[r2SCAN+rVV10] C12H17NO2S4 (space group P-1, #2): conduction-band effective mass = 4.20 m₀
[r2SCAN meta-GGA] Ba3IrO6 (space group Fm-3m, #225): conduction-band effective mass = 1.00 m₀
[r2SCAN+rVV10] ordered Mg0.5Hg0.5Se0.5S0.5 (space group R3m, #160): conduction-band effective mass = 0.11 m₀
[r2SCAN+U] Sr2Ni3F10 (space group C2/m, #12): conduction-band effective mass = 33.00 m₀
[r2SCAN+U] Ag2ZnCoF6 (space group P2_1/c, #14): conduction-band effective mass = 0.46 m₀
[r2SCAN+U] Li2CoSiO4 (space group Pmn21): conduction-band effective mass = 21.00 m₀
[r2SCAN meta-GGA] BaCaPa2O7 (space group I-4m2): conduction-band effective mass = 24.00 m₀
[r2SCAN+rVV10] RbLaCdCl6 (space group P-31c): conduction-band effective mass = 1.60 m₀